Q: What does DFT (PBEsol) give for Nb_W (next to 6 Mo and 2 W) in monoclinic W₅Mo₇ (C2/m, no. 12) (1 out of 15) (remark: doubtful)?
A: The density of states within about 0.4 eV of the Fermi level is 0.537 states/eV per atom.

Q: What does mBEEF give for trigonal Ba₃Ru₂NiO₉ (P3̄m1, no. 164) (remark: not the ground state)?
A: The density of states within about 0.4 eV of the Fermi level is 0.107 states/eV per atom, the spin polarisation near the Fermi level is 17.74 % and the largest spin moment on one atom is 1.964 μB.

Q: What does vdW-DF3-opt2 give for cubic Ta₃In (Pm3̄n, no. 223)?
A: The density of states within about 0.4 eV of the Fermi level is 1.219 states/eV per atom.

Q: What does HSE06+D3(BJ) give for trigonal TiSnPt₂Se₈ (P3m1, no. 156)?
A: The density of states within about 0.4 eV of the Fermi level is 0.121 states/eV per atom.